Co2SiO4 (cobalt orthosilicate) (space group Pnma, orthorhombic) by r2SCAN+rVV10 → E_form -1.96 eV/atom; vs measured: formation enthalpy -1412 kJ/mol (olivine, 298.15 K)